Relaxed structures from a DFT study of the reaction Sn-O + NH3 → Sn-NH2 + H-O of one molecule with one Sn-O bond in amorphous SnO2

They can include metastable forms, forms that only their symmetry keeps from distorting, and reference structures, such as a clean host or a free molecule. Many lattices were held, and may come from another functional. Learned potentials proposed many of the starting structures, and made any amorphous part.

A cell of the film after the reaction (3 H, 1 N, 70 O and 35 Sn atoms), relaxed in r2SCAN+rVV10:
109
Lattice="10.6012 -0.0528 0.2385 -0.0532 11.1189 -0.2633 0.2412 -0.2624 10.9249" pbc="T T T"
O 6.045 4.263 0.129
Sn 0.734 7.066 0.161
O 4.945 7.092 0.24
O 10.299 8.716 0.177
O 2.279 9.561 0.646
O 2.591 2.593 0.656
Sn 4.166 3.921 0.694
O 6.258 0.323 0.785
O 7.643 8.685 0.886
Sn 9.703 4.269 1.046
O 4.682 9.295 1.319
O 9.537 6.301 1.46
O 0.504 0.467 1.559
Sn 7.115 1.99 1.621
O 6.741 6.152 1.782
O 5.164 2.651 1.851
O 3.654 5.46 1.876
Sn 6.508 10.075 2.028
O 1.472 7.05 2.071
O 8.406 3.359 2.163
O 0.624 3.875 2.16
Sn 4.944 7.158 2.305
Sn 1.558 2.036 2.407
Sn 8.179 7.381 2.502
O 8.288 0.039 2.563
Sn 3.154 9.97 2.581
O 3.144 0.848 2.922
Sn 1.941 5.22 3.006
O 6.519 8.411 3.169
O 9.557 8.67 3.193
Sn 9.995 10.718 3.17
O 2.902 3.341 3.305
O 1.257 9.806 3.294
O 3.455 8.138 3.416
O 5.053 10.543 3.53
O 6.608 1.645 3.576
Sn 4.575 2.227 3.736
H 8.631 3.987 3.762
O 0.268 1.405 3.871
O 0.205 5.983 3.923
Sn 0.599 8.001 3.948
O 4.977 6.356 4.121
O 7.919 6.284 4.196
H 9.698 3.283 4.776
O 5.894 3.689 4.798
N 8.825 3.824 4.764
O 2.634 5.57 4.875
Sn 6.326 5.538 5.268
O 9.947 10.477 5.264
Sn 7.439 2.292 5.351
Sn 3.622 7.334 5.451
Sn 5.477 10.444 5.53
O 4.665 1.423 5.551
O 1.541 2.828 5.594
Sn 9.343 5.771 5.555
O 1.763 8.132 5.623
O 7.301 0.264 5.734
Sn 0.648 1.082 5.917
O 9.925 7.685 5.92
O 4.195 9.106 6.185
O 2.195 -0.112 6.298
O 9.24 1.834 6.291
Sn 2.006 4.473 6.505
O 7.028 9.071 6.485
O 5.197 6.55 6.604
O 7.688 5.934 6.774
Sn 8.622 10.407 6.78
O 10.61 5.135 6.95
H 9.21 2.429 7.103
O 6.666 2.878 7.204
O 3.954 4.149 7.166
Sn 0.615 7.943 7.345
Sn 4.74 2.281 7.391
O 2.519 6.33 7.371
O 5.082 0.146 7.649
Sn 6.629 7.587 7.793
Sn 2.874 10.759 7.863
O 10.445 0.425 7.963
O 9.452 8.99 8.088
O 3.025 1.739 8.169
O 1.235 3.692 8.28
O 7.839 0.43 8.538
O 9.049 3.107 8.463
O 1.726 9.182 8.542
Sn 4.007 5.713 8.641
O 4.813 7.609 8.736
Sn 10.219 4.775 8.939
O 6.073 5.2 8.879
O 10.681 6.72 9.146
Sn 7.104 3.322 9.235
O 7.903 7.073 9.341
O 6.804 9.299 9.331
O 5.497 2.014 9.423
Sn 9.499 1.241 9.522
O 4.147 10.281 9.538
Sn 6.069 0.024 9.566
O 1.753 0.511 9.713
Sn 2.032 2.581 9.745
O 3.52 4.139 9.876
Sn 8.716 8.862 10.014
O 2.752 6.911 10.138
O 8.636 4.707 10.324
Sn 4.052 8.45 10.428
O 9.604 10.672 10.359
O 0.778 4.866 10.547
O 7.948 1.983 10.615
Sn 0.988 10.199 10.56
O 10.67 2.401 10.728
Sn 6.93 5.919 10.692

A cell of the film with the gas or its products, at a minimum along the reaction's path (3 H, 1 N, 70 O and 35 Sn atoms), relaxed in r2SCAN+rVV10:
109
Lattice="10.684 0.0784 0.0912 0.0793 10.8844 -0.5332 0.0901 -0.5462 10.9422" pbc="T T T"
O 5.47 6.81 -0.248
O 6.391 1.596 0.01
O 9.493 4.186 0.103
O 8.182 8.584 0.103
O 9.095 10.831 0.194
O 0.117 2.005 0.289
Sn 7.403 6.751 0.378
O 1.025 10.392 0.378
Sn 5.097 4.874 0.507
O 2.083 3.383 0.63
Sn 2.96 9.781 0.579
O 3.128 0.922 1.062
Sn 0.285 6.93 1.11
O 3.554 5.798 1.434
O 9.075 6.333 1.399
O 6.811 10.765 1.359
O 7.76 3.108 1.52
O 1.946 8.057 1.589
O 4.715 3.352 1.819
O 4.333 9.012 1.85
O 6.453 5.751 1.873
Sn 8.749 9.71 1.861
Sn 0.976 1.342 2.022
Sn 6.122 1.943 2.135
Sn 9.267 4.402 2.187
O 0.537 5.174 2.176
Sn 2.432 4.348 2.333
O 7.231 8.296 2.52
O 10.223 8.49 2.514
Sn 3.477 7.329 2.775
O 10.087 2.761 3.026
Sn 5.912 9.782 3.023
O 2.14 2.599 3.238
O 2.173 -0.03 3.252
O 10.306 0.263 3.253
O 4.9 0.742 3.366
Sn 0.926 9.494 3.441
O 8.035 10.656 3.517
Sn 6.728 6.567 3.723
O 7.188 2.588 3.8
O 8.511 5.407 3.808
O 2.656 5.674 3.822
O 5.051 7.799 3.968
Sn 8.905 1.54 4.187
O 2.51 8.447 4.155
Sn 3.225 1.348 4.411
O 5.663 5.106 4.507
O 0.225 7.26 5.002
O 6.013 9.912 5.089
O 0.565 10.17 5.244
O 7.656 7.474 5.283
O 4.666 2.407 5.358
Sn 6.407 3.593 5.455
O 0.153 4.691 5.48
Sn 9.248 6.076 5.591
Sn 1.841 5.905 5.713
O 1.754 1.712 5.81
Sn 3.826 8.643 5.761
O 3.6 -0.157 5.871
O 9.578 2.139 5.925
O 7.129 1.764 6.17
O 3.534 6.767 6.193
O 8.015 4.657 6.403
O 8.94 9.97 6.361
Sn 0.138 8.662 6.526
Sn 5.384 0.84 6.592
Sn 0.49 3.081 6.723
O 2.378 4.167 6.66
Sn 7.187 8.972 6.661
O 2.228 9.259 6.958
O 9.288 7.354 7.179
O 5.186 8.668 7.287
Sn 1.95 0.404 7.36
O 5.66 3.831 7.406
Sn 8.637 1.049 7.521
O 1.081 6.826 7.456
O 3.853 1.582 7.747
O 0.087 1.235 7.873
O 6.654 0.081 7.991
Sn 3.766 3.719 8.05
O 6.454 6.475 7.984
Sn 7.316 4.716 8.324
O 10.625 4.166 8.43
H 3.974 10.333 8.401
O 8.108 2.818 8.512
O 7.748 8.851 8.649
O 10.528 9.205 8.563
O 3.65 5.684 8.8
O 2.151 2.744 8.966
Sn 5.045 7.365 9.024
H 5.324 0.273 9.102
Sn 1.89 6.605 9.215
Sn 9.284 7.653 9.169
O 1.876 0.177 9.441
N 4.461 -0.007 9.584
O 8.817 0.625 9.598
O 8.556 5.847 9.558
H 4.852 10.142 9.734
O 3.16 8.068 9.823
O 4.466 3.159 9.965
Sn 0.665 3.409 10.101
O 5.596 8.926 10.248
Sn 7.299 10.015 10.231
Sn 10.683 -0.144 10.303
Sn 3.243 1.524 10.317
O 0.234 7.382 10.267
O 6.925 4.121 10.381
Sn 8.055 2.363 10.47
O 1.414 5.233 10.612

A cell of the film after the reaction (3 H, 1 N, 70 O and 35 Sn atoms), relaxed in r2SCAN+rVV10:
109
Lattice="10.684 0.0784 0.0912 0.0793 10.8844 -0.5332 0.0901 -0.5462 10.9422" pbc="T T T"
O 0.417 1.622 -0.064
Sn 7.754 3.1 -0.066
O 8.2 8.396 0.113
Sn 3.386 9.771 0.172
O 1.444 10.199 0.265
O 9.58 3.754 0.403
Sn 4.822 5.146 0.451
Sn 7.298 6.764 0.556
H 5.452 1.603 0.693
O 1.958 3.249 0.786
O 6.985 10.58 0.802
O 6.177 2.183 0.961
Sn 0.189 6.8 1.032
O 3.287 0.953 1.104
O 3.209 5.942 1.308
Sn 8.89 9.866 1.274
O 9.017 6.091 1.373
O 1.791 7.984 1.669
O 4.347 9.076 1.841
Sn 1.217 1.357 1.858
O 7.63 3.688 1.931
O 6.019 5.936 1.929
O 4.413 3.739 2.005
O 10.041 8.463 2.234
O 0.575 5.199 2.28
Sn 2.465 4.368 2.452
Sn 9.408 4.386 2.498
O 7.041 8.167 2.491
O 10.335 0.211 2.611
Sn 3.44 7.401 2.722
Sn 6.157 9.972 2.747
Sn 6.019 2.851 2.913
Sn 0.906 9.399 2.983
O 8.121 10.639 3.03
O 10.238 2.628 3.094
O 5.063 0.898 3.217
O 2.107 0.078 3.291
O 2.222 2.615 3.364
Sn 6.609 6.551 3.748
O 8.52 5.549 3.926
O 2.708 5.726 3.922
O 2.403 8.504 4.071
O 7.576 2.413 4.189
O 4.827 7.526 4.184
Sn 9.294 1.154 4.254
O 5.963 4.6 4.278
Sn 3.315 1.275 4.397
O 10.562 10.293 4.591
O 6.257 9.947 4.843
O 0.162 7.356 5.174
O 4.918 2.309 5.269
O 10.759 4.728 5.285
O 7.478 7.377 5.33
Sn 1.674 5.917 5.685
Sn 9.217 6.191 5.718
Sn 3.642 8.621 5.663
O 3.758 -0.179 5.821
Sn 6.736 3.481 5.752
O 1.754 1.589 5.878
O 9.694 1.987 6.045
Sn 10.6 9.231 6.378
O 1.94 9.559 6.444
Sn 5.541 0.669 6.488
Sn 0.552 3.161 6.456
O 2.432 4.065 6.464
O 8.174 4.663 6.619
O 2.956 7.027 6.63
O 8.806 10.179 6.619
O 7.22 1.738 6.67
Sn 7.135 8.836 6.684
O 5.038 8.522 7.084
O 9.051 7.598 7.154
O 5.672 3.905 7.447
Sn 2.222 0.559 7.527
O 0.606 5.734 7.491
O 4.039 1.603 7.66
Sn 8.842 1.293 7.902
O 6.303 6.442 7.872
O 6.36 -0.299 8.016
Sn 3.757 3.657 7.968
O 0.137 0.309 8.142
O 0.331 8.559 8.224
O 10.363 3.017 8.333
Sn 7.268 4.831 8.489
O 3.511 5.507 8.743
O 7.488 8.674 8.725
Sn 4.791 7.276 8.799
O 2.156 2.496 8.92
O 7.904 2.939 8.867
Sn 1.653 6.396 9.013
H 4.819 0.15 9.124
Sn 9.252 7.782 9.22
O 2.559 -0.119 9.419
H 5.639 1.506 9.366
Sn 0.666 10.167 9.432
O 8.57 5.881 9.557
O 2.963 7.81 9.631
Sn 6.793 10.208 9.736
N 5.17 0.75 9.869
O 8.163 0.762 9.915
O 5.092 9.053 9.925
O 4.325 3.31 10.002
Sn 0.567 3.055 10.093
O 0.235 7.237 10.244
O 9.598 9.687 10.303
Sn 3.328 1.582 10.441
O 1.147 4.946 10.413
O 6.789 4.303 10.594
O 5.471 6.427 10.595

A cell of the film with the gas or its products, at a minimum along the reaction's path (3 H, 1 N, 70 O and 35 Sn atoms), relaxed in r2SCAN+rVV10:
109
Lattice="11.0548 -0.0293 0.2936 -0.033 10.9348 0.0089 0.2999 0.0115 10.9934" pbc="T T T"
Sn 0.065 5.709 0.158
O 2.636 1.498 0.253
O 4.962 3.204 0.377
O 10.343 10.626 0.367
O 1.996 9.15 0.525
Sn 2.85 3.582 0.565
O 7.848 2.929 0.897
Sn 2.92 7.305 0.916
O 0.904 4.081 1.036
O 5.93 6.283 1.005
Sn 3.492 10.632 1.024
Sn 11.037 8.916 1.086
Sn 9.492 1.735 1.44
Sn 6.217 1.788 1.401
O 3.578 5.318 1.415
O 9.348 5.929 1.484
O 0.717 7.023 1.562
Sn 7.67 7.144 1.63
O 4.322 8.844 1.639
O 9.047 8.69 1.783
O 7.915 0.607 2.045
O 0.153 1.365 2.034
O 4.892 0.61 2.377
Sn 5.379 4.923 2.402
O 2.645 2.975 2.484
O 9.757 3.359 2.805
O 0.352 9.201 2.806
O 2.481 0.251 2.888
Sn 0.705 3.282 2.95
O 7.324 5.428 2.916
O 2.745 7.403 2.945
O 6.679 8.419 2.89
O 5.564 3.031 2.964
Sn 8.132 9.852 3.133
Sn 9.229 5.201 3.463
Sn 4.602 8.118 3.539
Sn 0.596 0.094 3.614
Sn 3.809 1.705 3.634
Sn 0.852 7.294 3.585
O 0.3 5.283 3.705
O 4.982 6.132 3.946
O 9.048 7.161 4.185
O 9.609 10.657 4.375
O 0.552 1.986 4.53
O 4.047 9.77 4.503
O 7.091 10.498 4.675
O 3.274 3.172 4.843
O 4.919 1.222 5.332
O 8.113 2.089 5.39
O 9.293 4.531 5.378
O 3.421 7.436 5.362
O 0.809 8.085 5.359
O 1.326 10.735 5.553
O 6.057 8.097 5.666
Sn 5.494 10.263 5.848
Sn 8.529 0.27 6.048
O 6.876 5.569 5.979
Sn 8.045 7.307 5.953
Sn 2.449 9.078 5.964
Sn 4.916 6.353 6.097
Sn 7.748 3.703 6.374
Sn 4.26 2.77 6.48
Sn 0.85 1.527 6.556
O 8.376 9.162 6.744
O 9.923 6.749 6.809
O 0.815 3.462 6.883
O 3.788 4.759 6.856
Sn 10.656 4.882 6.891
O 6.754 0.338 7.15
O 3.94 9.95 7.092
O 2.784 1.692 7.221
O 6 3.442 7.273
O 9.982 0.84 7.364
O 1.077 5.919 7.777
O 9.068 3.967 7.904
O 4.098 7.051 7.882
O 1.873 8.693 7.946
O 7.114 7.123 8.136
Sn 11.178 7.646 8.447
O 1.004 0.752 8.565
Sn 2.921 5.42 8.575
H 8.658 6.309 8.633
O 10.034 9.218 8.745
O 4.788 1.813 8.757
Sn 3.909 8.85 8.787
Sn 7.958 8.852 8.784
O 5.942 9.411 8.847
Sn 6.33 0.45 9.149
Sn 2.806 1.368 9.238
N 9.463 6.539 9.215
O 7.351 2.244 9.325
Sn 10.224 0.177 9.432
Sn 5.786 3.497 9.393
O 2.766 3.513 9.514
O 4.789 5.185 9.464
H 9.949 5.638 9.477
O 8.189 10.693 9.55
O 3.608 10.516 9.809
Sn 8.838 3.512 9.943
O 7.295 4.833 9.873
Sn 6.175 6.601 9.956
O 10.564 4.484 10.142
H 9.119 6.919 10.094
O 4.479 7.695 10.344
O 10.019 1.939 10.411
O 2.278 6.08 10.394
O 11.221 7.597 10.552
O 7.651 7.883 10.652
O 5.84 0.431 11.066

A cell of the film after the reaction (3 H, 1 N, 70 O and 35 Sn atoms), relaxed in r2SCAN+rVV10:
109
Lattice="11.0548 -0.0293 0.2936 -0.033 10.9348 0.0089 0.2999 0.0115 10.9934" pbc="T T T"
O 2.662 1.492 0.269
O 4.953 3.177 0.381
Sn 11.034 5.681 0.384
O 10.254 10.68 0.398
Sn 2.841 3.594 0.535
O 1.933 9.18 0.619
O 7.877 2.908 0.874
O 0.855 4.051 0.963
O 5.932 6.18 1.083
Sn 2.801 7.298 1.05
Sn 3.483 10.608 1.083
Sn 10.994 8.996 1.215
Sn 9.532 1.652 1.353
Sn 6.217 1.802 1.378
O 3.518 5.334 1.436
O 9.292 5.83 1.45
O 0.652 7.015 1.549
Sn 7.674 7.11 1.61
O 9.009 8.713 1.796
O 4.237 8.781 1.781
O 7.901 0.631 2.036
O 0.183 1.298 2.023
O 4.897 0.611 2.38
O 2.66 2.985 2.462
Sn 5.341 4.915 2.497
O 9.766 3.235 2.748
O 2.485 0.252 2.928
Sn 0.716 3.229 2.901
O 6.706 8.349 2.946
O 0.328 9.181 2.912
O 5.569 3.016 2.983
O 7.341 5.46 3.038
O 2.589 7.386 3.119
Sn 8.055 9.885 3.093
Sn 9.245 5.05 3.401
Sn 0.593 0.101 3.649
Sn 3.815 1.718 3.633
O 0.296 5.189 3.621
Sn 0.633 7.235 3.628
Sn 4.547 8.009 3.663
O 4.959 6.075 4.023
O 9.334 7.106 4.01
O 9.594 10.622 4.367
O 0.547 1.978 4.545
O 4.066 9.774 4.536
O 7.106 10.453 4.706
O 3.195 3.142 4.855
O 4.954 1.273 5.33
O 9.361 4.351 5.316
O 8.052 2.008 5.376
O 3.625 7.465 5.522
O 0.864 8.069 5.453
O 1.351 10.699 5.559
Sn 8.133 7.303 5.653
O 6.177 8.102 5.653
O 7.013 5.586 5.938
Sn 5.506 10.326 5.863
Sn 2.572 9.111 5.975
Sn 8.564 0.223 6.053
Sn 7.745 3.665 6.3
Sn 4.25 2.83 6.466
Sn 5.128 6.468 6.486
O 9.949 6.578 6.457
Sn 0.919 1.488 6.569
O 8.553 8.991 6.747
O 3.854 4.801 6.914
O 0.856 3.397 6.982
Sn 10.627 4.741 6.952
O 6.83 0.247 7.174
O 2.859 1.647 7.22
O 4.029 9.952 7.162
O 10.031 0.794 7.33
O 6.016 3.447 7.256
O 1.018 5.94 7.629
Sn 11.148 7.734 7.713
O 9.003 3.919 7.869
O 1.872 8.73 7.865
O 3.87 7.036 8.02
O 6.538 6.957 8.15
H 8.81 6.143 8.433
O 1.044 0.759 8.576
Sn 2.79 5.378 8.577
O 4.837 1.744 8.789
N 9.288 6.968 8.793
Sn 7.909 8.568 8.756
O 10.361 9.206 8.809
Sn 3.88 8.829 8.87
O 5.946 9.347 8.903
Sn 6.425 0.366 9.184
Sn 2.849 1.342 9.253
O 7.383 2.193 9.345
Sn 10.245 0.166 9.387
Sn 5.79 3.45 9.381
O 8.262 10.479 9.438
O 2.665 3.471 9.505
O 4.652 5.074 9.557
H 9.383 6.791 9.787
Sn 8.832 3.562 9.94
O 10.409 4.743 9.945
O 7.243 4.813 9.854
H 10.621 8.338 9.94
O 3.589 10.479 9.889
Sn 6.01 6.514 10.076
O 10.06 1.984 10.33
O 2.127 6.148 10.347
O 4.374 7.682 10.479
O 10.915 7.735 10.714
O 7.533 7.784 10.683
O 5.909 0.369 11.093

A cell of the film with the gas or its products, at a minimum along the reaction's path (3 H, 1 N, 70 O and 35 Sn atoms), relaxed in r2SCAN+rVV10:
109
Lattice="10.684 0.0784 0.0912 0.0793 10.8844 -0.5332 0.0901 -0.5462 10.9422" pbc="T T T"
Sn 3.274 9.939 -0.193
O 0.186 1.752 0.073
O 9.495 3.958 0.221
O 7.9 8.633 0.203
O 1.392 10.389 0.297
Sn 4.898 5.136 0.47
Sn 7.285 6.807 0.477
H 6.41 9.304 0.814
O 2.062 3.084 0.857
O 7.292 0.593 1.216
O 3.734 0.775 1.24
Sn 10.716 6.841 1.185
O 3.582 8.578 1.23
H 5.341 10.544 1.25
Sn 8.83 10.053 1.305
O 8.889 6.101 1.425
H 4.83 8.965 1.391
O 3.297 5.773 1.454
N 5.711 9.628 1.484
O 4.722 3.312 1.64
O 7.519 3.368 1.606
Sn 1.137 1.422 1.936
O 6.087 5.927 1.891
O 1.445 7.619 2.143
O 9.952 8.614 2.124
O 0.423 5.055 2.227
Sn 6.233 2.043 2.405
Sn 9.229 4.265 2.355
Sn 2.299 4.384 2.496
O 10.272 0.284 2.707
O 7.344 7.996 2.729
Sn 3.315 7.376 2.786
Sn 0.859 9.416 2.999
O 10.221 2.669 3.089
O 8.05 10.701 3.108
O 2.058 0.171 3.334
O 2.282 2.671 3.437
Sn 6.361 9.592 3.403
O 5.156 0.777 3.553
Sn 6.682 6.443 3.783
O 8.509 5.37 3.921
O 7.541 2.526 3.973
O 2.672 5.75 3.95
O 4.942 7.923 3.981
O 2.466 8.692 4.1
Sn 9.248 1.241 4.309
Sn 3.349 1.316 4.499
O 5.706 4.9 4.49
O 10.573 10.295 4.638
O 0.131 4.694 5.336
O 0.213 7.41 5.256
O 7.564 7.41 5.336
O 6.479 9.998 5.284
O 4.814 2.379 5.533
Sn 6.599 3.538 5.581
Sn 9.248 6.194 5.706
Sn 3.685 8.758 5.708
Sn 1.725 5.973 5.769
O 3.928 -0.118 5.892
O 1.892 1.601 6.019
O 9.833 2.039 6.029
O 7.31 1.755 6.404
O 2.533 4.147 6.408
Sn 10.707 9.312 6.437
O 8.121 4.697 6.525
O 3.171 7.039 6.488
Sn 0.701 3.199 6.617
O 2.072 9.661 6.628
Sn 5.568 0.818 6.729
O 8.9 10.215 6.704
Sn 7.235 8.805 6.82
O 5.11 8.658 7.12
O 9.081 7.563 7.239
O 5.666 4.027 7.407
O 0.732 5.806 7.594
Sn 2.344 0.68 7.768
Sn 8.876 1.393 7.779
O 6.406 6.623 7.848
O 4.175 1.614 8.018
Sn 3.787 3.712 7.965
O 6.453 -0.086 8.21
O 0.283 0.44 8.194
O 0.307 8.712 8.31
O 10.241 3.097 8.356
Sn 7.281 4.93 8.377
O 2.014 2.705 8.613
O 7.779 2.988 8.623
O 3.577 5.606 8.733
Sn 4.833 7.367 8.759
O 7.564 8.831 8.808
Sn 1.721 6.372 9.163
Sn 9.279 7.883 9.281
O 2.931 7.987 9.343
Sn 0.534 10.377 9.482
O 8.515 6.017 9.614
O 2.67 0.172 9.75
O 8.498 0.833 9.733
O 5.171 9.258 9.829
O 4.103 3.454 10.023
Sn 0.61 3.039 10.078
Sn 6.771 -0.378 10.155
O 0.239 7.227 10.315
O 9.595 9.679 10.374
O 6.78 4.353 10.453
O 1.21 4.921 10.525
O 5.947 1.441 10.574
Sn 7.823 2.568 10.559
O 5.457 6.479 10.568
Sn 3.917 1.664 10.853

A cell of the film with the gas or its products, at a minimum along the reaction's path (3 H, 1 N, 70 O and 35 Sn atoms), relaxed in r2SCAN+rVV10:
109
Lattice="10.684 0.0784 0.0912 0.0793 10.8844 -0.5332 0.0901 -0.5462 10.9422" pbc="T T T"
Sn 3.301 9.924 -0.132
O 9.589 4.006 0.034
O 7.855 8.639 0.089
O 0.133 1.813 0.22
Sn 4.934 5.109 0.155
Sn 7.352 6.793 0.394
O 1.428 10.392 0.477
O 2.167 3.085 0.567
O 3.855 0.879 1.004
Sn 0.189 6.753 0.984
O 3.387 5.888 1.159
O 9.025 6.086 1.245
O 4.029 8.718 1.261
O 7.156 0.376 1.367
Sn 8.781 9.887 1.396
O 7.646 3.294 1.464
O 4.57 3.551 1.5
O 6.194 5.679 1.646
H 6.035 10.434 1.736
O 1.658 7.808 1.776
Sn 1.113 1.438 1.979
O 0.591 5.012 2.043
Sn 6.059 2.199 2.061
O 10.021 8.496 2.133
H 4.657 9.641 2.139
Sn 9.368 4.239 2.154
Sn 2.586 4.333 2.184
O 7.319 7.754 2.423
Sn 3.444 7.374 2.596
N 5.463 10.2 2.564
O 10.211 0.259 2.735
Sn 0.944 9.437 2.887
O 10.224 2.671 3.079
O 2.199 2.766 3.327
O 8.149 10.421 3.29
O 2.106 0.256 3.375
H 5.158 0.227 3.528
Sn 6.618 6.141 3.553
O 4.998 1.798 3.696
O 8.511 5.279 3.71
O 2.743 5.712 3.686
Sn 6.702 9.078 3.716
O 7.548 2.455 3.837
O 5.074 7.609 3.877
O 2.566 8.618 3.958
Sn 9.149 1.241 4.237
O 5.646 4.653 4.364
Sn 3.209 1.507 4.592
O 10.716 10.178 4.622
O 0.187 7.297 4.91
O 7.542 7.411 5.003
O 0.133 4.667 5.219
Sn 9.269 6.107 5.436
Sn 6.552 3.322 5.467
Sn 1.795 5.947 5.517
O 6.411 9.776 5.504
Sn 3.652 8.746 5.647
O 3.939 -0.149 5.709
O 1.745 1.56 6.047
O 9.655 1.955 6.058
O 4.452 2.378 6.114
O 7.097 1.54 6.223
O 3.382 6.895 6.161
O 8.102 4.678 6.304
Sn 10.646 9.028 6.289
O 2.38 4.154 6.378
Sn 0.524 3.148 6.489
O 8.86 10.01 6.498
O 1.984 9.547 6.553
Sn 7.216 8.44 6.811
Sn 5.445 0.586 6.876
O 9.086 7.446 7.03
O 4.994 8.754 7.19
O 5.809 4.012 7.332
O 0.882 6.454 7.285
Sn 8.613 1.015 7.724
Sn 3.845 3.73 7.703
O 6.43 6.665 7.674
Sn 2.133 0.545 7.786
Sn 7.42 4.896 8.207
O 0.122 0.744 8.316
O 4.106 0.859 8.347
O 10.665 3.835 8.338
O 10.761 9.018 8.33
O 6.689 0.268 8.361
O 8.132 2.898 8.429
O 3.633 5.591 8.556
O 2.273 2.478 8.698
Sn 4.844 7.387 8.732
O 7.629 8.89 8.7
Sn 1.751 6.337 9.002
Sn 9.299 7.918 9.26
O 2.975 7.899 9.442
O 8.521 6.058 9.455
O 4.392 3.332 9.667
O 2.328 -0.096 9.757
O 5.207 9.253 9.819
O 8.582 0.714 9.86
Sn 0.753 3.066 9.992
Sn 0.309 -0.399 10.093
O 6.896 4.295 10.203
O 0.258 7.178 10.158
Sn 6.798 -0.443 10.282
Sn 3.819 1.545 10.371
Sn 7.954 2.555 10.404
O 1.387 4.955 10.421
O 5.566 6.416 10.384
O 9.64 9.597 10.527
O 6.039 1.47 10.77

A cell of the film with the gas or its products, at a minimum along the reaction's path (3 H, 1 N, 70 O and 35 Sn atoms), relaxed in r2SCAN+rVV10:
109
Lattice="10.684 0.0784 0.0912 0.0793 10.8844 -0.5332 0.0901 -0.5462 10.9422" pbc="T T T"
O 9.419 10.147 -0.341
O 0.247 2.049 0.031
Sn 3.306 9.796 0.03
Sn 3.932 2.242 0.101
O 7.921 8.407 0.122
O 1.446 10.684 0.116
Sn 7.332 6.586 0.241
Sn 4.955 5.082 0.644
H 5.726 9.622 0.822
O 6.949 0.127 1.149
Sn 10.646 6.545 1.235
H 5.175 8.195 1.219
O 3.952 0.641 1.262
O 8.103 2.747 1.381
N 4.99 9.193 1.397
O 2.402 2.891 1.495
O 8.774 5.914 1.464
O 2.408 8.574 1.512
Sn 8.638 9.707 1.468
O 5.141 3.183 1.619
O 3.424 5.611 1.752
Sn 0.963 1.493 1.874
O 0.17 4.434 1.914
O 6.231 6.06 1.921
H 4.385 0.637 2.186
O 10.128 8.398 2.158
Sn 6.59 1.841 2.351
O 10.286 0.031 2.617
O 1.247 6.527 2.649
Sn 9.011 4.088 2.66
O 7.351 8.538 2.73
Sn 1.981 4.509 2.821
Sn 1.022 9.421 2.799
Sn 3.177 7.241 2.945
O 10.166 2.432 3.233
O 2.059 0.41 3.287
O 5.136 0.797 3.339
Sn 5.852 9.768 3.279
O 7.815 0.295 3.43
O 7.419 3.154 3.71
Sn 6.848 6.717 3.725
O 8.661 5.641 3.937
O 4.91 7.973 3.958
O 1.949 3.008 4.161
O 2.401 8.659 4.15
Sn 9.475 0.849 4.349
O 2.877 5.704 4.3
O 10.736 10.192 4.549
Sn 3.236 1.471 4.565
O 5.754 5.364 4.634
O 6.647 10.144 5.068
O 4.863 2.433 5.286
O 0.213 4.84 5.313
O 7.749 7.613 5.259
Sn 6.502 3.76 5.445
O 4.116 -0.183 5.499
O 0.374 7.481 5.471
Sn 3.754 8.819 5.704
Sn 9.345 6.298 5.771
O 9.898 1.947 5.886
Sn 1.836 6.026 6.025
O 7.34 1.918 6.11
O 1.984 1.435 6.178
Sn 0.814 3.096 6.167
O 8.124 4.774 6.438
Sn 0.203 9.316 6.424
Sn 5.664 0.892 6.534
O 9.052 10.328 6.498
O 2.519 4.15 6.604
O 3.311 7.166 6.705
Sn 7.365 8.994 6.691
O 2.255 9.733 6.723
O 5.272 8.787 7.01
O 5.609 4.05 7.33
O 9.092 7.631 7.261
Sn 8.862 1.478 7.604
O 0.739 5.949 7.74
O 4.258 1.652 7.793
O 6.371 6.618 7.874
Sn 2.443 0.724 8.049
O 10.369 3.106 7.968
O 6.653 0.083 8.064
Sn 3.801 3.692 8.107
O 0.419 0.452 8.236
Sn 7.255 4.897 8.251
O 0.22 8.858 8.428
O 7.71 2.925 8.454
Sn 4.744 7.358 8.623
O 7.651 8.928 8.704
O 2.138 2.648 8.83
O 3.543 5.59 8.771
Sn 1.729 6.35 9.347
Sn 9.275 7.867 9.305
O 8.519 5.947 9.43
O 2.922 7.935 9.525
Sn 6.685 10.412 9.53
O 8.761 0.798 9.594
O 5.095 9.148 9.705
Sn 0.463 3.193 9.762
O 3.123 0.297 9.883
Sn 10.728 -0.216 10.174
O 4.142 3.461 10.162
O 6.048 1.406 10.43
Sn 7.882 2.491 10.385
O 0.144 7.071 10.409
O 6.758 4.213 10.46
O 9.429 3.713 10.564
O 1.336 4.826 10.631
O 5.403 6.368 10.597
